| Formula | Theory | Remark | Terrace hopping rate per path at 100 °C [s⁻¹] | Terrace hopping rate per path at 250 °C [s⁻¹] | Terrace hopping rate per path at 400 °C [s⁻¹] |
|---|---|---|---|---|---|
| single Mg adatom at a close-packed step on the Nb(110) surface | transition-state theory on RPBE with PBEsol's prefactor | the same calculation in r2SCAN+rVV10 missed its lab check on barriers; the slab's magnetism may be an artefact; only a scale, as the barrier is under 3 kT | 1.5e+11 | 3e+11 | 4.4e+11 |
| isolated Mg adatom at the A step of stepped Rh(111) (square microfacet) | transition-state theory on r2SCAN+rVV10 with PBEsol's prefactor | this method missed its lab check on barriers; the slab's magnetism may be an artefact; only a scale, as the barrier is under 3 kT | 1.9e+11 | 4.1e+11 | 6.1e+11 |